[DFT (r2SCAN)] Y-doped polar orthorhombic ZrO2 (Pca2₁) with Y on 6.25% of cation sites and charge-compensating vacancies on 1.56% of O sites, (111)-oriented film at +2% epitaxial strain, biaxial, one Zr30Y2O63 special quasirandom structure, uniform switching in which polar layers become spacers and vice versa (remark: the same calculation in r2SCAN+rVV10 missed its lab check; real films switch at far lower fields): Ec,int from the path's maximum slope, forward direction = 4.6 MV/cm, backward intrinsic coercive field (maximum-slope estimate from the switching path) = 2.6 MV/cm
[binary-encounter-Bethe (BEB) theory on Hartree-Fock orbitals with an ωB97M-V threshold] gaseous RhCl(NH2), name: amidochlororhodium (remark: not checked against measurements; Hartree-Fock's electronic state may differ from DFT's; a ground state's spin is unsure): total ionisation cross section σ_ion for 10 eV electrons = 0.0669 Å², total ionisation cross section σ_ion for 12 eV electrons = 0.639 Å², total ionisation cross section σ_ion for 15 eV electrons = 2.06 Å², total ionisation cross section σ_ion for 20 eV electrons = 4.45 Å², total ionisation cross section σ_ion for 30 eV electrons = 7.71 Å², total ionisation cross section σ_ion for 50 eV electrons = 10.4 Å²
[r²SCAN on HSE06 geometries] sinoite (Si2N2O), Cu on the Si site (Cu_Si), charge -2, spin 1/2, about C1 symmetry, nucleus: Cu with 1 O at 1.85 Å and 3 N at 1.89 to 2.02 Å, part of the defect and with the most spin (remark: transition-metal guests' couplings missed their lab check; much of the isotropic part may be the PAW potential's error; the orbital term is left out, and may be large): Fermi contact contribution to the ⁶³Cu hyperfine coupling = -117 MHz
[LAK on r²SCAN geometries] InGaZnO4 (amorphous, quench rate = 270 K/ps), O atom (bonded to 2 In, 1 Ga and 1 Zn at 1.96 to 2.23 Å), defect-free quenched configuration #7 (remark: such values missed their lab check; a learned potential made the glass): ¹⁷O quadrupolar coupling constant C_Q = -3.94 MHz
[transition-state theory on rev-vdW-DF2//r²SCAN+rVV10] amorphous Si3N4 surface with 4.3 NH2 nm⁻² and 4.3 NH nm⁻², reaction NH2* + OctPO3H2 → C8H18O3P* + NH3 (OctPO3H2 = octylphosphonic acid), 2.33 nm² supercell, gas pressure 10 Pa (remark: this method missed its lab check on sticking probabilities; its edge-sharing tetrahedra may be unusually reactive; one patch of a glass that a learned potential made; other bonds change too; the slab has a lower form; with estimated vibrations): log10 of the net turnover frequency in s⁻¹ at 150 °C, neglecting competing reactions = 4.2, log10 of the net turnover frequency in s⁻¹ at 250 °C, neglecting competing reactions = 4.2, log10 of the net turnover frequency in s⁻¹ at 350 °C, neglecting competing reactions = 3.9, log10 of the net turnover frequency in s⁻¹ at 450 °C, neglecting competing reactions = 3.1
[r²SCAN + T-matrix and Boltzmann transport] diamond cubic Si in Fd-3m, interstitial B, charge +1, no free-carrier scattering, 1e20 defects/cm³, 300 K, relaxation-time approximation (remark: this method missed its lab check on dopants that give free carriers): frequency at which the cumulative κL reaches 50% of its total = 1.9 THz, phonon mean-free-path threshold below which 50% of heat conduction occurs = 1300 nm
[ωB97X-D3(BJ)] CuCl + Si2H6 → Cu(SiH3) + SiH3Cl (silylation, gas phase): entropy change from separated reactants to the transition state on the singlet potential energy surface at 298 K and 1 bar = -139.6 J/(mol K), zero-point energy correction to the activation enthalpy from separated reactants (singlet pathway) = 5.0 kJ/mol
[harmonic transition-state theory on r²SCAN+rVV10//rev-vdW-DF2] H-transfer step from adsorbed CH3CHCH2 to the Mo(110) surface, CH3CHCH2* → CH2CHCH2* + H* (remark: the same calculation in rev-vdW-DF2 missed its lab check on barriers): log10(k1/s⁻¹), forward step, T = 200 °C = 10.6, log10(k1/s⁻¹), forward step, T = 300 °C = 11.0, log10(k1/s⁻¹), forward step, T = 400 °C = 11.3, log10 of the reverse rate constant in s⁻¹ at 300 °C, per site at unit coverages = 3.5, log10 of the fraction of gas-phase collisions with the surface that lead to reaction at 300 °C = 0.0
[transition-state theory on optB88-vdW//r²SCAN+rVV10] amorphous SiO2 surface bearing 4.1 OH groups per nm², reaction CHO2* + H2O → HCOOH + OH* at a full inhibitor layer of HCOOH (bound by HCOOH + OH* → CHO2* + H2O; 4.1 per nm²), 1.45 nm² supercell, gas pressure 10 Pa (remark: r2SCAN+rVV10 missed its lab check on layers' densities and losses; one patch of a glass that a learned potential made; the loss may only thin the layer; the reference surface relaxed to a lower form; the slab has a lower form): log10 of the net turnover frequency in s⁻¹ at 150 °C, neglecting competing reactions = 1.3, log10 of the net turnover frequency in s⁻¹ at 250 °C, neglecting competing reactions = 1.0, log10 of the net turnover frequency in s⁻¹ at 350 °C, neglecting competing reactions = 0.9, log10 of the net turnover frequency in s⁻¹ at 450 °C, neglecting competing reactions = 0.7
[DD-PBE0] interstitial H in non-crystalline Ga-Zn oxide of metal ratio Ga:Zn = 1:1, mean value over samples (remark: a learned potential made the glass; the activation energy is too high, to judge by measurements): activation energy for long-range migration out of the deepest trap site, charge +1 = 1.35 eV
[LC-ωPBE-D3(BJ)/SMD//B3LYP-D4] the aqueous cleavage of the Ge-N bond of Ge(OH)3-NH2 (a cluster model of the oxidised surface of a nitride of Ge) by water, 3 further explicit waters, in pure water, associative path (remark: this method missed its lab check; the change with temperature is unreliable): log10(k_Eyring/s⁻¹) per bond at 80 °C in pure water = 4.7, log10(k_Eyring/s⁻¹) per bond at 160 °C in pure water = 4.5
[optB88-vdW//rev-vdW-DF2] CH2CHO on Ru(0001) (remark: the same calculation in rev-vdW-DF2 missed its lab check): energy of formation from CH4(g), H2O(g) and H2(g) = 1.47 eV
[PBE0-D3(BJ)//ωB97X-D3(BJ)] reaction Hf(SH)2(g) + e⁻ → Hf(SH)(g) + SH⁻(g) (remark: not checked against measurements): 0 K thermochemical threshold energy = 1.90 eV
[ωB97M-V//ωB97X-D3(BJ)] gas-phase dissociative electron attachment e⁻ + AlMeBr2 → AlMeBr + Br⁻ (remark: not checked against measurements): 0 K thermochemical threshold energy = 1.14 eV
[rev-vdW-DF2] the reaction SiBrI3* → SiI3* + Br* on Si-terminated tetragonal WSi2(112) (remark: this method missed its lab check; the barrier may be far too high, as the path may not begin at the reactant's lowest pose; the saddle is mainly another motion than the bond's breaking; further bonds break past the saddle): ETS relative to the gas-phase reactant = -1.21 eV
[PBE0-D3(BJ)//ωB97X-D3(BJ)] Br⁻ formation from gaseous AlBr2I by electron-induced ion-pair dissociation, leaving AlBrI⁺ (remark: not checked against measurements): 0 K thermochemical threshold energy = 8.24 eV
[DD-PBE0] an O vacancy in amorphous In-Ga oxide (In:Ga = 3:1), 180-atom sample no. 5 (remark: a learned potential made the glass; not checked against measurements; corrected for the glass's own relaxation): EC − ε(+2/0) with each charge state at its lowest-energy site = -0.37 eV
[scalar-relativistic r²SCAN] isolated neutral Na–Pt atom pair, lowest-energy electronic solution found: HOMO energy at 2 Å = -4.61 eV, HOMO energy at 2.2 Å = -4.39 eV
[HSE06 on r²SCAN geometries] non-crystalline In–Ga–Zn oxide with [In]:[Ga]:[Zn] = 1:2:1, Zn atom (bonded to 4 O; to 5 O without the defect; 2.59 Å from the defect) at an O vacancy holding one H (charge +1; as H on metal; the missing O was bonded to 1 In, 2 Ga and 1 Zn; nearest metals Ga at 1.8 Å, In at 2.0 Å, Ga at 2.5 Å, Zn at 2.6 Å and Ga at 3.7 Å) (remark: such values missed their lab check; a learned potential made the glass; the sign means little, as η is near 1): zinc-67 quadrupolar coupling C_Q = 14.2 MHz
[transition-state theory on rev-vdW-DF2//r²SCAN+rVV10] Cu2O(100) with bridging OH at an areal density of 5.6/nm², standing in for copper's native oxide, reaction O-H* + Hf(OiPr)4 → O-Hf(OiPr)3* + iPrOH (Hf(OiPr)4 = tetraisopropoxohafnium), 1.43 nm² supercell, gas pressure 10 Pa (remark: this method missed its lab check on sticking probabilities; crowded by its periodic images): log kb (base 10, backward reaction, s⁻¹) at 250 °C = 11.2, decadic logarithm of the reaction probability per incident molecule at 250 °C = 0.0
[LDA on PBEsol geometries] RuAl in Pm-3m, randomly placed Ru atoms on Al sites, 6.1 per 100 lattice sites, or 12% of the Al sites (remark: run without spin, though such a defect may be magnetic): g(EF), electronic density of states per atom at the Fermi level = 0.91 states/(eV atom)
[ωB97M-V//ωB97X-D3(BJ)] the gas-phase dissociation Fe(CO)3(CNMe)⁺ → Fe(CO)3⁺ + CNMe, CNMe: methyl isocyanide (remark: not checked against measurements; far from the other functionals; a ground state's spin is unsure): E_diss at 0 K = 2.01 eV
[r²SCAN ΔSCF on r²SCAN+rVV10 geometries] hydroxylated α-Al2O3(0001), with 15.3 bridging OH per nm², C atom (in C2H6Al; bonded to 3 H and Al; one of 2 alike) of the adsorbed product of the step O-SiMe3* + AlMe3 → O-AlMe2* + SiMe4 (earlier: SiMe3(NMe2) binds at O-H and loses NMe2 as HNMe2), coverage 0.73 per nm² (remark: not checked against measurements; the product may have lower forms): C 1s core-level shift (CLS) referenced to C coordinated by 3 H and Al in the free AlMe3 molecule = -1.84 eV, initial-state C 1s binding-energy shift vs. C bound to 3 H and Al in gas-phase trimethylaluminum = -0.96 eV, final-state (screening) part of the C 1s shift (relative to C bonded to 3 H and Al in gaseous AlMe3) = -0.88 eV
[ωB97M-V//ωB97X-D3(BJ)] H⁻ formation from gaseous BH2(CF3) by electron-induced ion-pair dissociation, leaving BH(CF3)⁺ (remark: not checked against measurements): 0 K thermochemical threshold energy = 12.61 eV
[HSE06 on r²SCAN geometries] non-crystalline In–Ga–Zn oxide with [In]:[Ga]:[Zn] = 10:1:1, In atom (bonded to 5 O; 2.97 Å from the defect) at an O vacancy holding one H (charge -1; as H on metal; the missing O was bonded to 2 In and 1 Ga; nearest metals Ga at 2.0 Å, In at 2.7 Å, In at 3.0 Å, In at 3.1 Å and In at 3.4 Å) (remark: such values missed their lab check, which had only other elements; a learned potential made the glass; it may ionize in a larger cell; metals trap two of the electrons, and in HSE06 such forms are almost never as stable as charge +1; includes a lasting rearrangement of the glass): ¹¹⁵In quadrupolar coupling constant C_Q = 146 MHz
[transition-state theory on r²SCAN+rVV10 with rev-vdW-DF2's prefactor] isolated Pd adatom on clean Ta-terminated θ-TaN(0001) (remark: this method missed its lab check on barriers; the program warned about an electronic state; the slab's magnetism may be an artefact): hopping rate per path in the easiest direction at 25 °C = 510000 s⁻¹, hopping rate per path in the easiest direction at 100 °C = 1.1e+07 s⁻¹, hopping rate per path in the easiest direction at 250 °C = 3.8e+08 s⁻¹, hopping rate per path in the easiest direction at 400 °C = 2.7e+09 s⁻¹
[DFT (PBEsol)] P21/c-phase HfO2 with 6.25% of the cation sites taken by V and 3.12% of the anion sites taken by N, σ = 0, single SQS configuration, Hf30V2O62N2 (remark: not checked against measurements): min(apc, bpc, cpc) = 5.094 Å, intermediate pseudocubic lattice parameter = 5.150 Å, max(apc, bpc, cpc) = 5.269 Å
[r²SCAN+SOC] Pt5CdAs in P4/mmm, r2SCAN structure: ballistic conductance per unit area across the (001) plane = 0.409 ×10¹⁵ S/m², ballistic conductance per unit area across the (100) plane = 0.434 ×10¹⁵ S/m², ballistic conductance per unit area across the (110) plane = 0.443 ×10¹⁵ S/m², ballistic conductance per unit area across the (101) plane = 0.448 ×10¹⁵ S/m², ballistic conductance per unit area across the (111) plane = 0.450 ×10¹⁵ S/m²
[HSE06 (partly with r²SCAN force constants) + T-matrix and Boltzmann transport] 4H-SiC in P63mc, Ag on C's site, 4H polytype, hexagonal (h) C site, charge +3, no free-carrier scattering, averaged over directions (remark: the same calculation in r2SCAN missed its lab check on dopants that give free carriers; the defect's scattering is probably a little low; rough, as it's largely extrapolated to long waves; from a small supercell, whose images affect the defect strongly): lattice thermal conductivity κL (300 K, 1e21 defects/cm³) = 32.2 W/(m·K)
[r²SCAN on r²SCAN+rVV10 geometries] amorphous SiOCN with 11% H (modelled as Si40O40N18C10H14), reaction Si-O + H2 → Si-H + H-O of one molecule with one Si-O bond, at one 1.66 Å bond picked for a low product, with the attacked Si bonded to 2 O, 1 N and 1 C, and the leaving O to 2 Si at an angle of 172° to the bond (remark: the same calculation in r2SCAN+rVV10 missed its lab check on reaction energies; the glass is a bond-switching model): energy change on reaction, starting from the free gas and the gas-free glass (negative when favoured) = 0.11 eV
[r²SCAN with a full core hole] amorphous In-Ga-Zn oxide (In:Ga:Zn = 2:1:1), O atom (neighbours Ga at 1.87 Å (which has 5 O), In at 2.09 Å (4 O), In at 2.19 Å (5 O); 1.52 Å from the defect) at an O vacancy (charge +2; the missing O was bonded to 2 In, 1 Ga and 1 Zn; nearest metals In at 2.1 Å, Zn at 2.4 Å, Ga at 2.4 Å, In at 2.7 Å and In at 3.5 Å), 1 eV broadening, energy scale calibrated to ZnO's measured peak (remark: not checked against measurements; a learned potential made the glass; the structure isn't a minimum in HSE06): O K-edge absorption intensity at the top of peak 1 of 4 (as a cross section) = 1.11 Mb, absolute height of the 2nd of 4 peaks in the oxygen K-edge absorption spectrum = 0.64 Mb, O K-edge XANES intensity at the top of peak 3 of 4 (as a cross section) = 0.64 Mb, σ_peak (O K-edge, peak 4 of 4) = 0.48 Mb
[ωB97M-V//ωB97X-D3(BJ)] O⁺ formation from SrO⁺ by Sr loss in the gas phase (remark: not checked against measurements): E_diss at 0 K = 11.55 eV